First-principles data

Hf5Al3C (space group P6_3/mcm) by r²SCAN => spectral reflectance R(λ) at 450 nm 50 %, spectral reflectance R(λ) at 550 nm 49 %, spectral reflectance R(λ) at 633 nm 56 %, spectral reflectance R(λ) at 650 nm 56 %
SrNi2Sn2 (space group Fddd), 119Sn Mössbauer resonance by r²SCAN => tin isomer shift referenced to SnO2 or CaSnO3 1.88 mm/s, Sn Mössbauer ΔE_Q -1.82 mm/s, V_zz(Sn) 21.7 ×10²¹ V/m², Sn-site field-gradient asymmetry parameter 0.28
TiTaMn2 (space group Fm-3m) by r²SCAN => shortest Ta–Mn distance 2.61 Å, shortest Ti–Mn distance 2.61 Å
VMoO2 (space group Pc) by r2SCAN+U => hole effective mass at 2° from the c axis 0.29 m0, hole mass along the b-axis 2.4 m0, hole effective mass at 2° from the a* axis 6.0 m0